crystal & system & theory & result \\
\hline
wurtzite GaN & lithium-sulfur pair (Li_Ga–S_N), charge 0, spin 1/2, about Cs symmetry, nucleus: Li with 3 N at 1.91 to 2.23 Å and 1 S at 2.25 Å, part of the defect, 2.23 Å from the atom with the most spin & PBEsol on HSE06 geometries & ⁷Li Fermi contact coupling A_iso -4.61 MHz; anisotropic ⁷Li hyperfine constant b (A∥ = a + 2b) 2.15 MHz; quadrupole coupling constant χ(⁷Li) 0.36 MHz; net spin within the atom's Voronoi cell 0.020 electrons \\
baddeleyite-type HfO₂ & scandium-lithium pair (Sc_Hf–Liᵢ), charge +1, spin 1/2, about C1 symmetry, nucleus: Li with 5 O at 1.83 to 2.14 Å, 1 Sc at 2.43 Å and 2 Hf at 2.66 to 2.81 Å, part of the defect, 2.14 Å from the atom with the most spin & HSE06 & ⁷Li Fermi contact coupling A_iso -3.61 MHz; anisotropic ⁷Li hyperfine constant b (A∥ = a + 2b) 2.16 MHz; quadrupole coupling constant χ(⁷Li) 0.21 MHz; EFG asymmetry parameter η 0.60; net spin within the atom's Voronoi cell -0.004 electrons; Np↑ − Np↓ in the atom's PAW sphere -0.001 electrons \\